{"formula": "ScTiN2", "sg": "I41/amd", "xc": "HSE06", "mean atomic volume [Å³/atom]": 10.2}
{"formula": "Ti2CuH2", "sg": "I4/mmm", "xc": "r2SCAN", "mean atomic volume [Å³/atom]": 10.0}
{"formula": "K2Mg(CO3)2", "sg": "R-3m", "xc": "r2SCAN", "mean atomic volume [Å³/atom]": 12.0}
{"formula": "Rb2W4O13", "sg": "P-3", "case": "spin-restricted", "xc": "r2SCAN", "mean atomic volume [Å³/atom]": 14.8}
{"formula": "LiCu5Be(BF4)F12", "sg": "P1", "xc": "r2SCAN+rVV10", "mean atomic volume [Å³/atom]": 10.8}
{"formula": "Ir3As13", "sg": "R-3", "xc": "r2SCAN", "mean atomic volume [Å³/atom]": 20.2}
{"formula": "LuInF6", "sg": "R-3", "xc": "r2SCAN", "mean atomic volume [Å³/atom]": 17.2}
{"formula": "LaZn11", "sg": "I4_1/amd", "xc": "r2SCAN", "mean atomic volume [Å³/atom]": 15.7}